Simulation summary

Al1 La2 Mn1 O6 (P4/mmm, #123), at 8 gigapascals | HSE06 (remark: doubtful) | maximum site-projected spin moment 3.317 Bohr magnetons
Ba1 Mn3 O9 Sr2 (P-3m1, #164) | PBEsol (remark: not the ground state) | maximum site-projected spin moment 2.631 Bohr magnetons
AuFeOS (R3m), +2.4% biaxial strain in the (0001) plane, other dimensions held | r2SCAN | maximum site-projected spin moment 2.046 Bohr magnetons
Cl6 Co1 Cr1, freestanding sheet | PBEsol+U | maximum site-projected spin moment 2.800 Bohr magnetons
CrI2, sheet | HSE06 | maximum site-projected spin moment 3.849 Bohr magnetons
vanadium dioxide (P4_2/mnm, #136), in the unit cell of TaO2 | PBEsol (remark: doubtful) | maximum site-projected spin moment 1.088 Bohr magnetons
CaCu5-type lanthanum pentanickel, at 8 gigapascals | WC (remark: doubtful: the smearing may have much effect on the result) | maximum site-projected spin moment 0.000 Bohr magnetons
Al2 Ga1 Gd1 O6 (Cm, #8) | HSE06+D3(BJ) | maximum site-projected spin moment 6.774 Bohr magnetons
B2 Fe1 Mn1 O6 (P-1, #2) | r2SCAN | maximum site-projected spin moment 4.160 Bohr magnetons
Nb1 Re1 S8 Ti2 (P3m1, #156), in the unit cell of NbW2ReS8 | PBE+D3(BJ) (remark: doubtful) | maximum site-projected spin moment 0.383 Bohr magnetons
Cu1 O6 Pb2 Te1 (I4/m, #87), ε_biax = +2% in the (001) plane | LDA | maximum site-projected spin moment 0.000 Bohr magnetons
Br1 Cl1 Co1, freestanding sheet | PBE | maximum site-projected spin moment 2.517 Bohr magnetons
B2 Ca2 Fe1 O6 (P2_1/c, #14) | PBE+U | maximum site-projected spin moment 3.740 Bohr magnetons
MnTiO2Br2 (Pmm2), +2% biaxial strain in the (001) plane | rev-vdW-DF2 | maximum site-projected spin moment 4.306 Bohr magnetons | strain energy per atom 7.371 meV/atom | average in-plane normal stress (+ tensile, − compressive) 3.205 GPa
Mg1 Mn3 Se4 (P-4m2, #115) | PBE | maximum site-projected spin moment 3.958 Bohr magnetons
K3MoF6 (Fm-3m) | HSE06@PBE | maximum site-projected spin moment 2.457 Bohr magnetons